DFT results

Ta2C (P-3m1), B trapped at a vacancy of Ta, B next to 1 C and 4 Ta | PBEsol on rescaled r2SCAN geometries (remark: not checked against measurements) | vacancy trapping energy of interstitial boron neglecting zero-point energy (positive when trapping is favorable): 1.21 eV | energy released when the vacancy captures an interstitial B atom (positive if exothermic, with r²SCAN zero-point correction): 1.26 eV
trigonal ditantalum nitride (Ta2N) (P-31m), B bound to the Ta vacancy, B coordinated by 5 Ta and 2 N | PBEsol on rescaled r2SCAN geometries (remark: not checked against measurements; the lowest interstitial has a host atom off its site, which may take a high barrier to reach; in the undisturbed crystal it would dissolve less, bind to vacancies more strongly and perhaps move faster; a site further from the vacancy may bind it more) | vacancy trapping energy of interstitial boron neglecting zero-point energy (positive when trapping is favorable): 0.05 eV | energy released when the vacancy captures an interstitial B atom (positive if exothermic, with r²SCAN zero-point correction): 0.07 eV
tetragonal AlN2Ti (I41/amd), B bound to the N vacancy, B coordinated by 3 Ti and 3 Al | PBEsol on rescaled r2SCAN geometries (remark: not checked against measurements) | vacancy trapping energy of interstitial boron neglecting zero-point energy (positive when trapping is favorable): 5.07 eV | energy released when the vacancy captures an interstitial B atom (positive if exothermic, with r²SCAN zero-point correction): 5.08 eV